{"formula": "CoAu3Cu2Sn6", "sg": "P-3m1, #164", "xc": "vdW-DF-cx", "remark": "doubtful: it includes the strain energy of another functional's geometry", "energy of formation [eV/atom]": -0.02}
{"formula": "Pd4GeSi3", "sg": "Pm", "xc": "PET-MAD-S 1.6 (machine-learned potential)", "energy of formation [eV/atom]": -0.48}
{"formula": "MgCdHgZnTe4", "sg": "I-4, #82", "xc": "rSCAN", "remark": "doubtful: it includes the strain energy of another functional's geometry", "energy of formation [eV/atom]": -0.58}
{"formula": "alpha′-Ag3In", "xc": "DFT (PBE)", "remark": "doubtful: it includes the strain energy of another functional's geometry", "energy of formation [eV/atom]": 0.00}
{"formula": "YCI", "sg": "C2/m", "case": "sheet, 1 layer", "xc": "rev-vdW-DF2", "energy of formation [eV/atom]": -1.08}
{"formula": "YAgSi", "sg": "P-62m, #189", "xc": "DFT-LDA", "remark": "doubtful: it includes the strain energy of another functional's geometry", "energy of formation [eV/atom]": -0.67}
{"formula": "K2Ag4Cl4IBr", "sg": "Pm, #6", "xc": "DFT (PBEsol)", "energy of formation [eV/atom]": -0.92}
{"formula": "GeSiC", "sg": "P3m1, #156", "xc": "DFT (PBEsol)", "energy of formation [eV/atom]": 0.37}
{"formula": "Ge2TeS", "case": "two-dimensional structure", "xc": "DFT-LDA", "energy of formation [eV/atom]": -0.05}
{"formula": "4H-SnS2", "case": "two-dimensional structure, 1 layer thick", "xc": "PBE+D3", "remark": "doubtful: it includes the strain energy of another functional's geometry", "energy of formation [eV/atom]": -0.43}
{"formula": "Zr2CoNiIn", "sg": "Cmmm", "xc": "DFT (PBE)", "energy of formation [eV/atom]": -0.45}
{"formula": "Ge2Sb4SeTe7", "sg": "Cm", "xc": "rev-vdW-DF2", "remark": "doubtful: it includes the strain energy of another functional's geometry", "energy of formation [eV/atom]": -0.14}